Simulation summary

formula, symmetry, method, result
orthorhombic TlI, -, r2SCAN+rVV10, hole effective mass along the c axis 0.34 m_0; m_h* along a 0.45 m_0; hole effective mass along b 2.0 m_0
ulexite (NaCaB₅O₆(OH)₆·5H₂O), -, r2SCAN+rVV10, hole effective mass at 2° from the b axis 12 m_0
triclinic C₁₅H₈BrNS₂, P1̄, r2SCAN+rVV10, hole effective mass along b 2.7 m_0; hole effective mass at 5° from the c* axis 4.9 m_0
trigonal EuAt₂, P3̄m1, r2SCAN+rVV10, hole effective mass m_h* in the (001) plane 11 m_0
monoclinic Ca₃Cs₂Cl₈, C2/m, r2SCAN+rVV10, hole effective mass along b 3.7 m_0; m_h* (6° from c) 15 m_0; m* of holes at 6° from the normal to (100) 38 m_0
monoclinic C₈H₁₀Cu₂F₄N₄O₂, P2₁/c, r2SCAN+rVV10, m_h* along a 2.3 m_0
Sr3Cu3(PO4)4, C2/c, DFT (r2SCAN), hole effective mass along b 1.5 m_0
Ni(NO3)2·6H2O, P-1, r2SCAN+U+rVV10, hole effective mass at 3° from the b axis 6.2 m_0; m* of holes at 12° from the normal to (100) 33 m_0
orthorhombic Ce₂LaLiN₄, Cmcm, DFT (r2SCAN), m_h* along a 0.81 m_0; hole effective mass along b 1.0 m_0; hole effective mass along the c axis 2.8 m_0
Li3HfV2Se6, C2/m, DFT (r2SCAN), hole effective mass along b 1.9 m_0; m* of holes at 11° from the a-axis 2.4 m_0; hole effective mass at 11° from the c* axis 6.8 m_0
triclinic TiAgO₃, P1̄, DFT (r2SCAN), m_h* at 7° from [11̄0] 3.1 m_0; m* of holes at 31° from the normal to (100) 12 m_0; m_h* (9° from c) 23 m_0
monoclinic C₁₂H₁₈N₄Se₂, C2/c, r2SCAN+rVV10, m_h* (19° from c) 1.4 m_0; m* of holes at 19° from the normal to (100) 3.0 m_0; hole effective mass along b 4.1 m_0
monoclinic C₇H₇BrO₂, P2₁, r2SCAN+rVV10, m_h* along a 4.3 m_0; hole effective mass along b 15 m_0
monoclinic TiLiNa₂F₆, P2₁/c, r2SCAN+U, m_h* (7° from c) 40 m_0
NaTl2In3Br6, C2/m, r2SCAN+rVV10, m_h* at 3° from [101̄] 0.45 m_0; m_h* at 5° from [101] 1.5 m_0; hole effective mass along b 4.5 m_0
monoclinic Cu₅O₈Se₂Cl₂, P2₁/c, DFT (r2SCAN), hole effective mass along b 5.3 m_0; hole effective mass along the c axis 11 m_0; m_h* (⊥ bc plane) 22 m_0
triclinic V₂Si₂O₇, P1̄, r2SCAN+U, hole effective mass at 8° from the b axis 5.2 m_0; m* of holes at 10° from the normal to (100) 7.5 m_0
monoclinic CrMn₃Li₂O₈, C2/m, r2SCAN+U, hole effective mass at 26° from the c* axis 1.1 m_0; hole effective mass along b 2.7 m_0; m_h* at 6° from [101̄] 18 m_0
orthorhombic In₂La₂BaS₇, Pbam, DFT (r2SCAN), m_h* along a 0.38 m_0; hole effective mass along the c axis 1.5 m_0; hole effective mass along b 2.2 m_0
trigonal NpCuBiO₆, P3̄1c, DFT (r2SCAN), hole effective mass m_h* in the (001) plane 1.7 m_0; hole effective mass along the c axis 1.1 m_0
Mn2O3F, Imma, r2SCAN+U, hole effective mass along the c axis 1.7 m_0; hole effective mass along b 2.3 m_0; m_h* along a 3.3 m_0
rhombohedral In₃MnTl₃Br₈, R3̄m, r2SCAN+U+rVV10, hole effective mass m_h* in the (001) plane 0.72 m_0; hole effective mass along the c axis 0.54 m_0
Ba2BiFeO5, Cmc21, r2SCAN+U, m_h* along a 2.8 m_0; hole effective mass along the c axis 7.4 m_0; hole effective mass along b 26 m_0
La2FeGaO6, P21/c, r2SCAN+U, hole effective mass perpendicular to the ab plane 0.81 m_0; hole effective mass along b 1.6 m_0; m_h* along a 1.6 m_0
orthorhombic Mg₃Rb₂GeP₄, C222, r2SCAN+rVV10, hole effective mass along b 0.63 m_0; m_h* along a 1.0 m_0; hole effective mass along the c axis 1.8 m_0
monoclinic SmNdRb₂S₄, P2/m, r2SCAN+rVV10, m_h* along a 0.66 m_0; hole effective mass along b 0.67 m_0; hole effective mass perpendicular to the ab plane 3.9 m_0
orthorhombic Ti₂Ba₅As₆, Pbam, r2SCAN+rVV10, m_h* along a 0.65 m_0; hole effective mass along b 1.1 m_0; hole effective mass along the c axis 3.8 m_0
orthorhombic AlCaRbTe₃, Cmcm, r2SCAN+rVV10, m_h* along a 0.26 m_0; hole effective mass along b 2.4 m_0; hole effective mass along the c axis 40 m_0
SrCuPS4, I-4, r2SCAN+rVV10, hole effective mass m_h* in the (001) plane 5.7 m_0; hole effective mass along the c axis 3.1 m_0
monoclinic Sn₂PaNa₃Se₆, C2/m, r2SCAN+rVV10, m_h* along a 0.47 m_0; hole effective mass along b 0.54 m_0; hole effective mass perpendicular to the ab plane 6.5 m_0
Hg3SbBr3, Pm, r2SCAN+rVV10, hole effective mass along b 0.066 m_0; hole effective mass along the c axis 1.3 m_0; m_h* (⊥ bc plane) 4.5 m_0
tetragonal ReRb₂Br₅F, I4mm, r2SCAN+rVV10, hole effective mass m_h* in the (001) plane 2.9 m_0; hole effective mass along the c axis 1.8 m_0